Calculated properties

## OH-terminated amorphous SiO2 (4.1 OH nm⁻²), trimethylaluminium adsorbed on a full inhibitor layer of (dimethylamino)trimethylsilane (bound by SiMe3(NMe2) + H* → SiC3H9* + C2H7N; 2.8 per nm²), lateral cell area: 1.45 nm²
transition-state theory on ωB97M-V//r2SCAN+rVV10 results
remark: not checked against measurements; one patch of a glass that a learned potential made; the slab has a lower form; with estimated vibrations
Ea(molecular desorption, 250 °C) in the Arrhenius rate law: 0.51 eV
log10 of the rate constant for non-dissociative desorption in s⁻¹ at 150 °C: 9.8
log10 of the rate constant for non-dissociative desorption in s⁻¹ at 250 °C: 11.0
log10 of the rate constant for non-dissociative desorption in s⁻¹ at 350 °C: 11.8

## beta-Si3N4, Ti atom occupying a Si lattice site neighboring a H interstitial defect, charge -2, spin 1/2, about Cs symmetry, nucleus: N with 2 Si at 1.62 to 1.67 Å and 1 Ti at 1.98 Å, 1.98 Å from the atom with the most spin, mean of 2 alike
DFT-HSE06 results
¹⁴N isotropic hyperfine coupling constant: -2.81 MHz
¹⁴N anisotropic hyperfine constant b (A∥ = a + 2b): 1.32 MHz
¹⁴N nuclear quadrupole coupling constant: 1.21 MHz
nuclear quadrupole coupling asymmetry η: 0.57
Voronoi atomic spin population ρ: 0.032 electrons
site-projected net spin of s character (PAW sphere): -0.001 electrons

## amorphous 4:2:3 indium-gallium-zinc oxide, O atom (bonded to 1 In, 1 Ga and 1 Zn; 2.06 Å from the defect) at interstitial H (charge +1; as a hydroxyl; nearest metals Zn at 2.3 Å, Zn at 2.4 Å, Zn at 2.4 Å, In at 2.5 Å and Ga at 3.0 Å)
HSE06 on r2SCAN geometries results
remark: such values missed their lab check; a learned potential made the glass
oxygen-17 quadrupolar coupling C_Q: 4.80 MHz

## gas-phase reaction TiCpH(OMe)2 → TiCp(OMe) + MeOH
ωB97M-V//PBE0-D3(BJ) results
remark: not checked against measurements; unsure, as CCSD(T) disagrees
ΔH(298 K) of reaction: 214.6 kJ/mol
ΔGr at 298 K and 1 bar: 161 kJ/mol
ΔGr at 500 K and 1 bar: 123 kJ/mol
ΔGr at 700 K and 1 bar: 85 kJ/mol

## gas-phase reaction Ru(EtCp)2 + SiH(NH2)3 → RuH(EtCp) + Si(NH2)3(cyclo[C(CH2CH3)CHCHCHCH]), second reactant: a molecular model of a hydride on nitride; surface modeled: silicon nitride
ωB97M-V//ωB97X-D3(BJ) results
remark: not checked against measurements
molar reaction enthalpy ΔrH at T = 298 K: 353.8 kJ/mol
ΔG of reaction at 100 °C and 1 bar: 336.5 kJ/mol
ΔG of reaction at 200 °C and 1 bar: 331.8 kJ/mol
ΔG of reaction at 300 °C and 1 bar: 327.0 kJ/mol
ΔG of reaction at 400 °C and 1 bar: 322.2 kJ/mol

## gaseous BH2, name: boron dihydride
PBE0-D3(BJ)//ωB97X-D3(BJ) results
remark: not checked against measurements
ionization energy without geometry relaxation: 9.21 eV
vertical electron affinity (VEA): 0.38 eV

## Ge, substitutional Ag impurity, μ_tot(q = -2) = 1 μB, μ_tot(q = -3) = 0 μB
HISS results
remark: such values missed their lab check
energy released on relaxing charge state -2 from the equilibrium geometry of charge state -3 to its own: 0.11 eV
Huang–Rhys S of the final charge state -2 after a vertical transition at the geometry of charge state -3: 8.6
effective phonon energy ħΩ in charge state -2, along the -2/-3 configuration coordinate: 12 meV
energy released on relaxing charge state -3 from the equilibrium geometry of charge state -2 to its own: 0.11 eV
Huang–Rhys S of the final charge state -3 after a vertical transition at the geometry of charge state -2: 8.8
effective phonon energy ħΩ in charge state -3, along the -2/-3 configuration coordinate: 12 meV

## Al(acac)* → Al* + acac* on the Mo(110) surface, acac: acetylacetonate
rev-vdW-DF2 results
remark: DFT didn't follow the whole path
Al-O separation at the saddle point for the dissociating bond: 2.75 Å
rigid-slab imaginary frequency at the first-order saddle point, given as a positive number: 97 cm^-1
q_ads(TS), net Bader charge: -1.20 e
zero-point vibrational energy correction to the forward reaction barrier: 0.01 eV